Simulation summary

When Ag₂Ga₂TeS₃ (space group C2, no. 5) is calculated with AMSET without the carriers' screening of phonons (r2SCAN's bands fitted to HSE06's, with spin-orbit coupling), the mobility of holes at 600 K by AMSET is 6 cm²/(V s), the peak power factor with holes at 600 K by AMSET is 4.6 μW/(cm K²), the Seebeck coefficient with 10¹⁹ holes per cm³ at 600 K by AMSET is 439 μV/K, the peak figure of merit with holes at 600 K for an assumed lattice is 0.23, the mobility of holes at 600 K by AMSET along the second-best axis is 5 cm²/(V s) and the rate at which polar phonons scatter holes in the pure crystal at 600 K is 196.3 per ps.

When ScAsS (space group C2/m, no. 12) is calculated with r2SCAN, the volume is 19.8 Å³/atom.

When B2 CoAl (space group Pm-3m) is calculated with r2SCAN, the density is 6.27 g/cm³, the energy above competing phases is -98 meV/atom, the cohesive energy is 4.70 eV/atom and the states at Fermi level is 0.18 per eV per atom. In the lab, it shows a density of 6.14 g/cm³ (B2, from lattice parameters).

When the SrWMoO₇ (001) surface (space group P2₁/c, no. 14) is calculated with r2SCAN, the ionization energy is 8.13 eV.

When CsNbO2F2 (space group I4/mcm) is calculated with r2SCAN, the density is 4.64 g/cm³ and the cohesive energy is 5.54 eV/atom.

When W₂IrN (space group P6̄m2, no. 187) is calculated with r2SCAN, the density is 18.98 g/cm³, the energy above competing phases is 40 meV/atom, the cohesive energy is 7.31 eV/atom and the states at Fermi level is 0.45 per eV per atom.

We ran r2SCAN on BeAlB3O7 (space group P-43m) (temperature: 300) and found that its lattice thermal conductivity in its best direction at 300 K by the Boltzmann equation in r2SCAN is 57.93 W/(m K), its mean lattice thermal conductivity with one isotope of each element at 300 K by the Boltzmann equation in r2SCAN is 58.53 W/(m K), its share of the heat-carrying phonons' scattering that is by four-phonon collisions at 300 K by the Boltzmann equation in r2SCAN is 1.1 %, its free path beyond which half of the heat is carried at 300 K by the Boltzmann equation in r2SCAN is 200.0 nm, its lattice thermal conductivity along a at 300 K by the Boltzmann equation in r2SCAN is 57.93 W/(m K) and its lattice thermal conductivity along b at 300 K by the Boltzmann equation in r2SCAN is 57.93 W/(m K).

When diopside (calcium magnesium disilicate) (space group C2/c, no. 15) is calculated with DD-RSH-CAM, the calculated excess of the least direct gap over the band gap by DD-RSH-CAM is 0.00 eV.

When MgZr₂O₅ (space group Cmcm, no. 63) is calculated with r2SCAN, the electronic permittivity by r2SCAN is 3.73.

We ran r2SCAN+DMFT at 600 K with no U on the anions, paramagnetic, from the conductivity under 0.5 eV on SrYTi₂O₆ (space group Pmn2₁, no. 31) (double counting: following, bands: r2scan, kelvin: 600, wavelength: 5000) and found that its plasma energy of the conductivity under 0.5 eV by DMFT is 2.21 eV.

We ran r2SCAN+rVV10 on MgGa₂SiAs₄ (space group Pmn2₁, no. 31) and found that its volume is 22.9 Å³/atom.

When palladium(IV) oxide (PdO₂) (space group Pnnm, no. 58) (gap: G0W0, wavelength: 248, thickness: 500) is calculated with an independent-particle absorption spectrum (r2SCAN+rVV10, shifted to G0W0's gap), the calculated height of the onset of absorption above the band gap is 0.39 eV, the refractive index at 248 nm is 2.34 and the birefringence at 248 nm is 0.549.

We ran HSE06 on sodium metaborate (NaBO₂) (space group I4̄2d, no. 122) and found that its calculated band gap is 8.15 eV.

We ran Boltzmann equation in r2SCAN on ordered Cd₀.₁₅Zn₀.₈₅O (space group Pm, no. 6) and found that its share of the lattice thermal conductivity that is tunnelling between modes at 300 K by the Boltzmann equation in r2SCAN is 5.57 %, its ratio of the lattice thermal conductivity in r2SCAN at 300 K in the best direction to that in the worst is 1.5, its lattice thermal conductivity in r2SCAN at 300 K in the worst direction is 9.55 W/(m K), its mean width of the phonons, as a share of their frequency, in r2SCAN at 300 K is 0.9 % and its mean lattice thermal conductivity at 300 K by the Boltzmann equation in r2SCAN is 11.12 W/(m K).

We ran r2SCAN+U on Rb2CoO4 (space group Pnma) and found that its net moment is 0.00 μB/atom.

We ran r2SCAN on CdAl₂GeP₄ (space group I4̄2m, no. 121) (temperature: 300) and found that its lattice thermal conductivity in its best direction at 300 K by the Boltzmann equation in r2SCAN is 21.64 W/(m K), its mean lattice thermal conductivity with one isotope of each element at 300 K by the Boltzmann equation in r2SCAN is 21.51 W/(m K), its share of the heat-carrying phonons' scattering that is by four-phonon collisions at 300 K by the Boltzmann equation in r2SCAN is 7.1 %, its free path beyond which half of the heat is carried at 300 K by the Boltzmann equation in r2SCAN is 335.4 nm, its lattice thermal conductivity along a at 300 K by the Boltzmann equation in r2SCAN is 21.64 W/(m K) and its lattice thermal conductivity along b at 300 K by the Boltzmann equation in r2SCAN is 21.64 W/(m K).

We ran HSE06 on Al₂Ge₄O₉ (space group R3, no. 146) and found that its energy of formation is -2.03 eV/atom.

We ran r2SCAN on the (12-30) surface of Ba3MgTe2S3 (space group P63/m) and found that its surface energy is 0.35 J/m2.

We ran r2SCAN on rhombohedral lanthanum aluminium oxide (space group R3̄c, no. 167) and found that its density is 6.51 g/cm³, its energy above competing phases is -69 meV/atom and its cohesive energy is 6.83 eV/atom. Experiment gives it a density of 6.532 g/cm³ (perovskite, from unit-cell volume).

When CdSb-type zinc monoarsenide (temperature: 900, bands: hse06, carriers: holes, doping: 19) is calculated with phonons at Γ and the response to a field (r2SCAN), the static permittivity, as AMSET was given it is 23.0 and the polar phonon's effective energy is 20 meV.

When Nb₄C₃Br₂ (space group P3̄m1, no. 164) (spin-orbit: if heavy) is calculated with anisotropic Eliashberg theory in r2SCAN, the superconducting temperature by anisotropic Eliashberg theory in r2SCAN, with any correction for spin-orbit coupling is 5.4 K.

When RbZnAuTe₂ (space group Pbcm, no. 57) is calculated with HSE06, the energy of formation is -0.68 eV/atom.

We ran AMSET without the carriers' screening of phonons (r2SCAN's bands fitted to HSE06's, with spin-orbit coupling) on LiTl2ZnScTe4 (space group R3m) (temperature: 600, bands: hse06, carriers: holes, doping: 19) and found that its mobility of holes at 600 K by AMSET is 42 cm²/(V s), its mobility of holes at 600 K by AMSET along the second-best axis is 31 cm²/(V s), its share of polar phonons in the pure crystal's scattering of holes at 600 K is 97 %, its rate at which polar phonons scatter holes in the pure crystal at 600 K is 165.5 per ps, its mobility with 10¹⁹ holes per cm³ at 600 K by AMSET is 39 cm²/(V s) and its conductivity with 10¹⁹ holes per cm³ at 600 K by AMSET is 62 S/cm.

We ran r2SCAN on γ-magnesium silver antimonide and found that its phonon-limited resistivity at 300 K is 33.1 μΩ cm.